{"formula": "distorted, bare (100) slab of cubic TaN", "case": "surface Ta atom (bonded to H and 5 N, and to Si of the adsorbate; 0.6 Å below the adsorbate-free surface's top heavy atom; one of 2 alike) beside reacted Si2H6 (split into 2 × SiH3 (on Ta)), adsorption density 0.65 nm⁻²", "xc": "RPBE ΔSCF on r2SCAN+rVV10 geometries", "remark": "its lab check passed, but had no case like this; the thin slab distorts; the surface is metastable, as it has a lower form; the slab is probably too thin, so it may be 0.4 eV off; its calibration, in a metal, may not carry over; other products may be lower", "Ta 4f7/2 binding energy (referenced to the Fermi level, calibrated to one measured line) [eV]": 23.65}